## Cu<sub>4</sub>Ca<sub>3</sub>O<sub>7</sub> in Cmmm, No. 65
r2SCAN linear response results
magnon speed by linear response: 190.9 km/s